1. NiSi (Pnma), MnP-type structure, axes b < a < c, in uniaxial strain normal to (001), lateral lattice held: DFT (r2SCAN) small-strain longitudinal modulus 257 GPa